DFT results

At the PBEsol on rescaled r²SCAN geometries level, H trapped at a vacancy of Ti in Ti2AlN (P63/mmc) (H next to 1 Al and 2 Ti, including the vacancy's formation, H taken from H2 gas, removed Ti referred to the pure element) (remark: not checked against measurements) shows a solution energy (without zero-point energy) of 3.37 eV and a solution energy (with zero-point energy from r2SCAN) of 3.47 eV.